{"compound": "BaMg4Si3", "space_group": "P4/mmm", "method": "DFT (r2SCAN)", "K0 [GPa]": 55}
{"compound": "CsLiSO3·2H2O", "space_group": "Cm", "method": "hybrid DFT (HSE06)", "theoretical min. direct gap [eV]": 6.47}
{"compound": "Mn2V3O8", "space_group": "C2/m", "method": "hybrid DFT (HSE06)", "theoretical min. direct gap [eV]": 2.04}
{"compound": "Sc₂MnO₄", "space_group": "Fd3̄m", "method": "hybrid DFT (HSE06)", "volume [Å³ per atom]": 12.3}
{"compound": "Pd₆HoLiO₈(211) surface", "space_group": "Pm3̄", "method": "r2SCAN+rVV10", "surface energy per unit area [J/m²]": 1.67}
{"compound": "SnGaCuS₄", "space_group": "I4̄", "method": "DFT (r2SCAN)", "magnetic moment [μB/atom]": 0.00}
{"compound": "fluorite-type RaF₂(111) surface", "method": "r2SCAN+rVV10", "ionisation energy [eV]": 7.38}
{"compound": "Li2TlBi", "space_group": "Fm-3m", "system": "(110) surface", "method": "DFT (r2SCAN)", "surface energy per unit area [J/m²]": 0.39}